Calculated properties

* splitting of chemisorbed MoOCl2 into adsorbed MoOCl and a chlorine adatom on Si-terminated Mo3Si(110): optB88-vdW//rev-vdW-DF2 (remark: the same calculation in rev-vdW-DF2 missed its lab check; the saddle is mainly another motion than the bond's breaking) activation barrier relative to the adsorbed reactant 0.14 eV
* the aqueous conversion of [Fe(CH3N5)(OH)2(H2O)3]⁺ (distorted octahedral, sextet, ligand bound by 1 ring N, protonated at ring N) to [Fe(CH3N5)(OH)2(H2O)2]⁺ (square pyramidal, sextet, ligand bound by 1 ring N, protonated at ring N), balanced by liquid water; ligand, in any protonation state: 5-aminotetrazolate: r2SCAN-D4/SMD//B3LYP-D4 with no outer waters (remark: not checked against measurements) standard-state Gibbs free energy change (25 °C) 8.9 kJ/mol
* TaF4(OH2) + F⁺ + 2e⁻ channel in the electron ionization of gas-phase TaF5(OH2): r2SCAN-D4//ωB97X-D3(BJ) (remark: not checked against measurements) thermodynamic threshold energy at 0 K 23.88 eV
* a-Si3N4 with 4.3 NH2/nm² and 4.3 NH/nm², etch step (*N)SiF3 + HF(g) + H2O(g) → *NH + H2O(g) + SiF4(g) (HF breaking the last Si-N back bond, with H2O as the proton's relay; once the site has reacted with 2 HF; the site also has a dative bond to *NH2), reactant geometry at Si: r(Si–F) = 1.61, 1.61, 1.63 Å and r(Si–N) = 1.72, 2.15 Å, scissile bond 1.72 Å, A_cell = 1.16 nm²: HSE06-D3(BJ)//r2SCAN+rVV10 (remark: its edge-sharing tetrahedra may be unusually reactive; one patch of a glass that a learned potential made; one site of one small amorphous model; the surface is metastable, as it has a lower form) computed E_g (thin slab with surface states, after the step, any gaseous product desorbed) 4.46 eV, top of the slab's occupied states relative to vacuum at the end of the step, with any evolved gas removed -5.30 eV, slab LUMO energy vs. vacuum after reaction, with any gas-phase product removed -0.84 eV
* clean Cu(111) surface, reaction [C4H9S]* + AlCl3 → Cl* + [C4H9S]AlCl2 at a full inhibitor layer of butanethiol (bound by BuSH → C4H9S* + ½ H2; 6.1 per nm²), surface cell area 1.48 nm², p = 10 Pa: transition-state theory on optB88-vdW//r2SCAN+rVV10 (remark: not checked against measurements; with estimated vibrations) lg(r_net / s⁻¹) per site, competing pathways excluded, T = 150 °C -19.9, lg(r_net / s⁻¹) per site, competing pathways excluded, T = 250 °C -15.9, lg(r_net / s⁻¹) per site, competing pathways excluded, T = 350 °C -13.3
* α-cristobalite SiO2 cut along the (101) plane and hydroxylated to 4.9 Q³ Si–OH groups per nm², etch step (*O)3Si(OH) + H2O(g) + NH3(g) → (*O)2Si(OH)2 + *OH + NH3(g) (H2O breaking the Si-O back bond, with NH3 as the proton's relay), A_cell = 1.63 nm²: HSE06-D3(BJ)//r2SCAN+rVV10 with a CCSD(T) cluster correction (remark: r2SCAN+rVV10 missed its lab check on barriers) intrinsic activation barrier (referenced to the adsorbed reactants) 1.22 eV, energy of the transition state with respect to the infinitely separated reactants 0.02 eV, energy barrier for the back reaction from the adsorbed product complex 0.30 eV
* Si(100)-(2×1), with one OH and one H on each dimer, and every OH on the same side of the row, band of the bend of OH bonded to Si (2 modes per cell) at the reacting site before the step O-H* + MoO2Cl2 → O-MoO2Cl* + HCl, 1.2 nm² cell: r2SCAN+rVV10 harmonic vibrational frequency of the band's lowest mode 878 cm⁻¹, harmonic vibrational frequency of the band's highest mode 903 cm⁻¹, ω_harm for an E-field along the surface normal 889 cm⁻¹, ω_harm (E ∥ surface) 895 cm⁻¹
* elementary step CH2C(O)CHC(CH2)O* + * → CH2C(O)CHCO* + CH2* on Ni(111): harmonic transition-state theory on rev-vdW-DF2 (remark: this method missed its lab check on barriers) log10 k_f(200 °C) in s⁻¹ 4.1, log10 k_f(300 °C) in s⁻¹ 5.8, log10 k_f(400 °C) in s⁻¹ 7.0, 300 °C reverse rate constant per site at unit coverages, log10(k/s⁻¹) 7.4